DFT results

crystal & space group & case & method & remark & work function Φ [eV] \\
\hline
Ni$_{2}$AuCu(100) slab & I$\bar{4}$m2, No. 119 & 5.5 Å thick film & DFT (PBEsol) & - & 5.06 \\
Mg$_{3}$RhPt$_{2}$(10$\bar{1}$0) slab & P$\bar{3}$m1, No. 164 & 11.4 Å thick film & optPBE-vdW & - & 4.27 \\
Ba$_{2}$Au$_{5}$Ga(100) slab & I4mm, No. 107 & 13.0 Å thick film & r2SCAN meta-GGA & doubtful: the cells may differ in a second way, such as a distortion that only some of them made, so their differences needn't come from the stated change & 3.83 \\
Au$_{2}$Sn$_{3}$(0001) slab & P6$_{3}$/mmc, No. 194 & 13.1 Å thick film & HSE06 hybrid DFT & doubtful & 4.11 \\
LaRh$_{2}$SbAs(100) slab & P4/nmm, No. 129 & 8.8 Å thick film & DFT-LDA & - & 4.24 \\
FeNi$_{2}$(001) slab & Cmcm, No. 63 & 3.5 Å thick film & HISS & doubtful: the cells may be in different spin or electronic states, so their differences needn't come from the stated change & 3.92 \\
VPdAu(110) slab & I4mm, No. 107 & 9.7 Å thick film & HSE06 hybrid DFT & - & 4.57 \\
CrFe$_{2}$Al(110) slab & P4/mmm, No. 123 & 5.9 Å thick film & rev-vdW-DF2 & doubtful & 5.07 \\
ScHf$_{2}$Si$_{2}$(100) slab & P4/mbm, No. 127 & 14.0 Å thick film & r2SCAN meta-GGA & - & 3.72 \\
AgCu$_{6}$(110) slab & Immm, No. 71 & 8.4 Å thick film & SG4 & - & 4.66 \\
Ba2IrPdIn4 & Amm2 & (010) surface, 6.8 Å film & HSE06 hybrid DFT & - & 2.99 \\
NiFe & - & (110)-oriented slab, ≈10-Å-thick layer, film plane {110} in the underlying cubic frame, outermost Fe exchanged for Co & DFT (PBEsol) & - & 4.46 \\